{"formula": "SiSn", "sg": "P-6m2", "xc": "GFN1-xTB (tight binding)", "mean atomic volume [Å³ per atom]": 27.2}
{"formula": "In2Al3As3P2", "sg": "R3m", "case": "at 1.5 GPa", "xc": "PET-OMAD-S (machine-learned potential)", "mean atomic volume [Å³ per atom]": 23.4}